Computed values

compound & symmetry & theory & remark & mixing enthalpy with respect to P312 CsAgRuCl6 and P312 CsAgRuBr6 [meV/atom] \\
\hline
CsAgRuBr3Cl3 & P1 & r²SCAN & doubtful: it includes the strain energy of another functional's geometry & -9.017 \\
CsAgRuBr5Cl & P1 & HSE & doubtful: it includes the strain energy of another functional's geometry & -26.79 \\